At the r²SCAN level, Ga3LaBaO7 (space group Cmm2) shows a specific isochoric heat capacity cv at T = 298 K of 0.393 J g⁻¹ K⁻¹.

At the r²SCAN level, thallium(I) orthoborate (space group P63/m) shows a specific isochoric heat capacity cv at T = 298 K of 0.204 J g⁻¹ K⁻¹.

According to r²SCAN, barium chlorate (space group Fdd2) has a specific isochoric heat capacity cv at T = 298 K of 0.532 J g⁻¹ K⁻¹.

At the r²SCAN+rVV10 level, Au3Rb2CsSb2 (space group R-3m) shows a specific isochoric heat capacity cv at T = 298 K of 0.173 J g⁻¹ K⁻¹.

According to r²SCAN+rVV10, demicheleite-(Cl) (bismuth thiochloride) has a specific isochoric heat capacity cv at T = 298 K of 0.255 J g⁻¹ K⁻¹.

At the r²SCAN level, ScMg2BiO6 (space group R3) shows a specific isochoric heat capacity cv at T = 298 K of 0.478 J g⁻¹ K⁻¹.

At the r²SCAN+rVV10 level, FeCoS2 (space group Aem2) shows a specific isochoric heat capacity cv at T = 298 K of 0.497 J g⁻¹ K⁻¹.

At the r²SCAN level, Ni(dca)2 (space group P42/mnm) shows a specific isochoric heat capacity cv at T = 298 K of 0.900 J g⁻¹ K⁻¹.